Simulation summary

formula  system  method  remark  ground-state QTAIM charge of C [e]  Bader charge on C in the core-hole state, including the charge of the hole [e]  Bader electrons gained by the adsorbate upon core-hole creation (overestimates the charge transfer)  highest minus lowest initial-state C 1s core-level shift (CLS) among like atoms [eV]
trimethylsilylated α-cristobalite SiO<sub>2</sub>(101) (2.4 OSiMe3/nm², 2.4 OH/nm²)  C atom (bonded to 3 H and Al; one of 3 alike) of intact adsorbed AlMe3, surface coverage 0.61 nm⁻²  r2SCAN on r2SCAN+rVV10 geometries  one of several forms of this termination  -0.71  -1.35  0.09  0.40